First-principles data

Compound; Symmetry; Method; Remark; ΔHf [eV per atom]
LiNbPtZn; F4̄3m, #216; r2SCAN; -; -0.53
FrMnCl₃; P6₃/mmc, #194; HSE06; not the ground state; -1.85
ZrOHI; R3̄m, #166; r2SCAN+D3(BJ); -; -1.89
Rh₃Al₅; P4mm, #99; r2SCAN+SOC; -; -0.54